Within PET-OMat-S (machine-learned potential), hexagonal iron selenide [P63/mmc] (biaxially strained by +1.5% in the (0001) plane) is found to have an energy relative to the unstrained cell of 3.862 meV/atom and a mean in-plane stress, positive in tension of 2.497 GPa.
Fe2MnNi9 [P-3m1] (ε_biax = +3% in the (0001) plane, all other strains zero) was studied in MEAM (force field), where its energy relative to the unstrained cell equals 24.26 meV/atom and its mean in-plane stress, positive in tension equals 10.57 GPa.
Within SevenNet-l3i5+D3(BJ) (machine-learned potential), tetradymite-type Sb2SeTe2 (biaxially strained by -1% in the (0001) plane) is found to have an energy relative to the unstrained cell of 0.998 meV/atom and a mean in-plane stress, positive in tension of -0.548 GPa.
Within MACE-MPA-0+D3(BJ) (machine-learned potential), CdMg2O6Zn3 [Cm] (uniaxial [001] strain of -0.75%) is found to have an energy relative to the unstrained cell of 0.198 meV/atom and a uniaxial stress, positive in tension of -0.662 GPa.
Within MACE-MPA-0 (machine-learned potential), BrCl2CsPb perovskite [P4/mmm] (biaxially strained by -2% in the (100) plane) is found to have an energy relative to the unstrained cell of 5.182 meV/atom and a mean in-plane stress, positive in tension of -1.086 GPa.
ordered Sn0.4Ge0.6Se0.4Te0.6 [Cm] (biaxially strained by +3% in the (001) plane) was studied in PET-OMAD-S (machine-learned potential), where its energy relative to the unstrained cell equals 10.37 meV/atom and its mean in-plane stress, positive in tension equals 1.972 GPa.
cubic perovskite cesium lead bromide (-2.4% [111] uniaxial strain, lateral dimensions fixed) was studied in SevenNet-l3i5 (machine-learned potential), where its energy relative to the unstrained cell equals 1.892 meV/atom and its uniaxial stress, positive in tension equals -0.589 GPa.
Within GFN1-xTB (tight binding), BAs [P63/mmc] (+3% biaxial strain in the (0001) plane, other dimensions held) is found to have an energy relative to the unstrained cell of 47.51 meV/atom and a mean in-plane stress, positive in tension of 13.55 GPa.